substitutional P on the Hf site in amorphous Hf41Si11N48, mean of the per-site values by r2SCAN (remark: not checked against measurements; a learned potential made the glass; some hops differ from the host atom's; only 1 site gave a value; sites were chosen for an easy hop of the host's atom) -> E_bind to an adjacent Hf vacancy (> 0 for attraction) 0.13 eV, difference in vacancy-mediated diffusion activation energy from Hf self-diffusion, taken as barrier difference less vacancy binding energy 0.42 eV
Na on Hf's site in amorphous Hf41Si11N48, mean over sites by r2SCAN (remark: not checked against measurements; a learned potential made the glass; sites were chosen for an easy hop of the host's atom) -> E_bind to an adjacent Hf vacancy (> 0 for attraction) -0.31 eV